Computed values

crystal & symmetry & system & functional & remark & result \\
\hline
CaGa2As2 & R-3m & S on As's site & DD-RSH-CAM & - & (+/0) level relative to the valence band maximum 0.37 eV; (+/0) level's depth below the conduction band minimum 0.01 eV \\
cotunnite HfO2 & Pnma & O vacancy, site 4c at 0.48 0.25 0.84 & HSE & further charges may be stable & (2+/0) level relative to the valence band maximum 3.71 eV; (2+/0) level's depth below the conduction band minimum 1.27 eV \\
CuAu-ordered AlCuS$_2$ & - & Ni replacing Cu & HSE & - & (+/0) level relative to the valence band maximum 0.51 eV; (+/0) level's depth below the conduction band minimum 2.25 eV; (0/-) level relative to the valence band maximum 2.66 eV; (0/-) level's depth below the conduction band minimum 0.09 eV \\
Li2HfF6 & P-31m & Mg on Li's site & r2SCAN with HSE06 band edges & further charges may be stable & (+/0) level relative to the valence band maximum 7.85 eV; (+/0) level's depth below the conduction band minimum 2.06 eV \\
wurtzite GaP & P63mc & P on Ga's site & HSE & further charges may be stable & (2+/0) level relative to the valence band maximum 0.99 eV; (2+/0) level's depth below the conduction band minimum 1.18 eV; (0/-) level relative to the valence band maximum 1.96 eV; (0/-) level's depth below the conduction band minimum 0.20 eV \\
TiAs2O7 & C2/c & O vacancy, site 8f at 0.24 0.01 0.92 & DD-RSH-CAM & further charges may be stable & (2+/0) level relative to the valence band maximum 3.52 eV; (2+/0) level's depth below the conduction band minimum 2.92 eV \\
Ba$_2$O$_6$SrW & C2/m & La replacing Ba & HSE & further charges may be stable & (+/0) level relative to the valence band maximum 3.98 eV; (+/0) level's depth below the conduction band minimum 0.32 eV \\
h-BN & - & vacant B site neighboring Mg replacing B & HSE & Mg_B–v_B(-3) may not be converged; Mg_B–v_B(-4) may not be converged; Mg_B–v_B can rearrange into a lower defect & (3-/4-) level relative to the valence band maximum 5.30 eV; (3-/4-) level's depth below the conduction band minimum 0.25 eV \\